Simulation summary

Ti2Ga2SnGe in P4mm; PBEsol; ΔH_f: -0.37 eV/atom
Ge3C5 in P-43m; SevenNet-0 (machine-learned potential); ΔH_f: 0.61 eV/atom